Computed values

Calculations on Sr2P2TeO9 [P-1] (at 600 K) with r²SCAN yield a lattice thermal conductivity of 0.99 W/(m K), an isotopically pure lattice thermal conductivity of 0.99 W/(m K), a lattice thermal conductivity in 100 nm grains of 0.95 W/(m K), a lattice thermal diffusivity of 0.38 mm²/s, an isochoric heat capacity of 2.64 MJ/(m³ K) and a heat capacity weighted anharmonic linewidth percent of frequency of 7.9. With r²SCAN, we obtain for CaCu2SiS4 [I-42m] a strongest Raman line of 285 cm-1, a strongest Raman line percent of area of 36, a strongest Raman line efficiency of 1100 ×10⁻⁹ per cm per sr, a total Raman efficiency of 3000 ×10⁻⁹ per cm per sr and a mean electronic permittivity of 6.14. With r2SCAN+U, we obtain for Na2Fe(SO4)F3 [P21/m] (remark: without LO-TO splitting) a highest zone-center phonon of 1225 cm⁻¹. Calculations on conduction-band electrons in Cs3As2Cl9 [P-3m1] with HSE06 + spin-orbit coupling yield a Seebeck coefficient at 600 K (doping 1e+18 per cm³) of -669 μV/K, a Seebeck coefficient at 600 K (doping 1e+19 per cm³) of -471 μV/K, a Seebeck coefficient at 600 K (doping 1e+20 per cm³) of -275 μV/K and a Seebeck coefficient at 600 K (doping 1e+21 per cm³) of -92 μV/K. Calculations on Ba2ZrSnO6 [Fm-3m] with r²SCAN yield a strongest infrared line of 252 cm-1, a strongest infrared line's intensity of 5626 km/mol, a total infrared intensity of 10299 km/mol and a highest polar longitudinal frequency of 703 cm-1. With r²SCAN, we obtain for Cu3TaTeSe3 [R3m] a mean on site force constant (Cu) of 73 N/m, a mean on site force constant (Ta) of 345 N/m, a mean on site force constant (Te) of 142 N/m and a mean on site force constant (Se) of 149 N/m. With r2SCAN+U, we obtain for CaVSi2O6 [C2/c] (remark: without LO-TO splitting) a highest zone-center phonon of 1054 cm⁻¹. Calculations on O 1s in 9M-BaIrO3 (reference: IrO2, in space group 136) with r²SCAN yield a binding energy from the Fermi level of 529.29 eV, a binding energy shift of -0.71 eV, an initial state part of the shift of -0.98 eV and a screening part of the shift of 0.27 eV.